EuNiN (P4$_2$/mmc, no. 131) was studied in DFT (r2SCAN), where its net spin moment equals 2.0 Bohr magnetons per atom.

BaAgF$_5$ (C2/c, no. 15) was studied in DFT (r2SCAN), where its net spin moment equals 0.0 Bohr magnetons per atom.

Within DFT (r2SCAN), TiRuPtCu (Pmmm, no. 47) is found to have a net spin moment of 0.1 Bohr magnetons per atom.

Within DFT (r2SCAN), LaZrGa (P4/nmm, no. 129) is found to have a net spin moment of 0.0 Bohr magnetons per atom.

Within r²SCAN+rVV10, Rb3Pu2ZrSe6 (C2/m) is found to have a net spin moment of 0.9 Bohr magnetons per atom.

Within DFT (r2SCAN), Ti2NiZn2 (P4/nmm) is found to have a net spin moment of 0.0 Bohr magnetons per atom.

Hg$_2$CdF$_8$ (P$\bar{1}$, no. 2) was studied in r²SCAN+rVV10, where its net spin moment equals 0.0 Bohr magnetons per atom.

Ta$_6$W$_5$Cr (Immm, no. 71) was studied in DFT (r2SCAN), where its net spin moment equals 0.0 Bohr magnetons per atom.